InAlN$_{2}$ in Cm, no. 8 by GGA-PBEsol → volume 12.8 Å³ per atom
MgZnHgO3 in P2/m by PET-OMAD-S+D3(BJ) (machine-learned potential) → volume 11.5 Å³ per atom
Li$_{2}$ThGeSe$_{2}$S$_{2}$ in P2/m, no. 10 by revTPSS (remark: doubtful: it includes the strain energy of another functional's geometry) → formation energy -1.24 eV per atom
Ru2RhAl3 in P4/mmm by MS-PBEl → density of states within about 0.2 eV of the Fermi level 0.585 states/eV per atom